| compound | symmetry | case | functional | remark | ΔE_sub [eV] |
|---|---|---|---|---|---|
| Ti3AlC | R-3m | tin atom occupying an aluminum lattice site (SnAl), substituted fraction x = 1/7 | r²SCAN+SOC | doubtful: it includes the strain energy of another functional's geometry | 0.0 |